Simulation summary

| formula | system | functional | remark | transition level above valence band of 4H-SiC (-1/-2) [eV] |
|---|---|---|---|---|
| O interstitial near the SiO2/4H-SiC(11-20) interface | 1.7 Å into the amorphous SiO2 from interface 1, bonded to 1 O + 1 Si at charge 0, bonded to 2 Si at charge -2 | TASK | one site in one model; its rebonding leaves an atom further out short of a bond; its depth differs with its charge; the same calculation in HSE06 missed its lab check | 1.47 |